Simulation summary

With HSE06 on r2SCAN+rVV10 geometries, we obtain for O on the N site at the 180° domain boundary on the (10-10) plane in wurtzite AlN (+4% in-plane (0001) biaxial strain, zigzag inversion domain wall IDB*, charge +1, wall coverage of one defect per 94 Å², sideways motion with the wall held flat) (remark: not checked against measurements; uncorrected for its images' field, which can attract the wall) a ΔE‡ of the domain-wall step through the defect, easier direction of 1.842 eV, a ΔE‡ of the domain-wall step through the defect, harder direction of 1.991 eV, an overall barrier to wall passage through the defect, lower-barrier direction of 2.079 eV and a ΔE_barrier for the DW to pass the defect, overall, harder direction of 2.082 eV. With PBEsol on r2SCAN+rVV10 geometries, we obtain for a gallium vacancy point defect sitting on the 180° wall between polar domains, wall plane (21-30), in GaN with the wurtzite (B4) structure (IDB*-type boundary kinked every 2½ cells, advancing by displacement of its kinks, defect in the -3 charge state, 87 Å² of wall per defect) (remark: not checked against measurements; uncorrected for its images' field, which can attract the wall) a ΔE‡ of the domain-wall step through the defect, easier direction of 0.357 eV, a ΔE‡ of the domain-wall step through the defect, harder direction of 0.360 eV, an overall barrier to wall passage through the defect, lower-barrier direction of 1.678 eV and a ΔE_barrier for the DW to pass the defect, overall, harder direction of 1.858 eV. With PBEsol on r2SCAN+rVV10 geometries, we obtain for Zr_Hf at the head-to-tail 90° (011) DW in o-Hf0.5Zr0.5O2 (Pca21) (a twin that exchanges b and c, by the operation (a,c,b), cations ordered in planes that alternate along a, charge 0, defect at (0, 0, 0) of the non-polar parent's cell, one defect per 75 Å² of wall, wall moving with oxygen staying in its cation tetrahedron) (remark: not checked against measurements) a ΔE‡ of the domain-wall step through the defect, easier direction of 0.063 eV, a ΔE‡ of the domain-wall step through the defect, harder direction of 0.075 eV, an overall barrier to wall passage through the defect, lower-barrier direction of 0.077 eV, a ΔE_barrier for the DW to pass the defect, overall, harder direction of 0.079 eV and an activation energy for motion of an equal area of pristine domain wall of 0.068 eV. With r2SCAN on r2SCAN+rVV10 geometries, we obtain for Al_Hf–V_O complex at the 180° (010) domain wall in orthorhombic Pca2_1 HfO2 (with the tetragonal pattern reversed and the polar layers in register, which is locally Pbca, charge +1, defect at (0, 0, 0) and (0.25, -0.25, 0.25) of the non-polar parent's cell, 3-fold O site, one defect per 53 Å² of wall, wall moving with oxygen staying in its cation tetrahedron) (remark: not checked against measurements; the top may be too high, as the path runs back on itself; uncorrected for its images' field, which can attract the wall) a ΔE‡ of the domain-wall step through the defect, easier direction of 1.213 eV, a ΔE‡ of the domain-wall step through the defect, harder direction of 1.374 eV, an overall barrier to wall passage through the defect, lower-barrier direction of 2.063 eV and a ΔE_barrier for the DW to pass the defect, overall, harder direction of 2.405 eV.